Calculated properties

a-SiO2 at 4.1 OH nm⁻² with surface-bound O-Co(CO)2* from the CpCo(CO)2 + O-H* ligand-exchange step with cyclopentadiene elimination, reaction Co(CO)2* + H2 → Co(CO)(H2)* + CO, 1.45 nm² supercell, gas pressure 10 Pa / transition-state theory on HSE06-D3(BJ)//r2SCAN+rVV10 (remark: not checked against measurements; a lower path may exist; no saddle was found; one patch of a glass that a learned potential made; the precursor's own reaction is doubtful; the slab has a lower form) / log10 of the reaction probability at 250 °C: -10.8
clean TiN (100) facet, reaction [C4H9S]* + Y(MeCp)3 → MeCp* + [C4H9S]Y(MeCp)2 (Y(MeCp)3 = tris(methylcyclopentadienyl)yttrium) at a full inhibitor layer of butanethiol (bound by BuSH → C4H9S* + ½ H2; 5.6 per nm²), less one molecule per cell,, 1.78 nm² supercell, gas pressure 10 Pa / transition-state theory on rev-vdW-DF2//r2SCAN+rVV10 (remark: not checked against measurements; from a constrained structure, not a true saddle; the reference layer relaxed to a lower form; with estimated vibrations) / log10 of the reaction probability at 250 °C: -46.0